Calculations on an In atom (bonded to 5 O at 2.11 to 2.18 Å) in low-density a-InGaZnO4 model with ρ = 5.53 g·cm⁻³ (pristine structure from quench run 8) with r2SCAN with semicore states (remark: such values missed their lab check, which had only other elements; a learned potential made the glass) yield a quadrupole coupling C_Q of ¹¹⁵In of 269 MHz.